{"formula": "lanthanum tantalate", "sg": "Cmc21", "case": "+3% shear strain between [100] and [010]", "xc": "r²SCAN", "remark": "doubtful", "hole effective mass (harmonic mean over directions) [mₑ]": 2.630}